Computed values

We ran PET-OMat-S (machine-learned potential) on a (001)-oriented surface of AlFe₂ (I4₁/amd) (slab thickness = 11.2 Å) and found that its surface energy σ is 1.64 J m⁻².